DFT results

clean m-HfO₂(1̄11), F atom (bonded to Cl) of intact adsorbed ClF3, surface coverage 0.76 nm⁻² | r2SCAN+rVV10 (remark: at best metastable, as a reacted form is lower) | d(F–Cl): 1.73 Å | z − z(top heavy atom of the adsorbate-free surface): 3.1 Å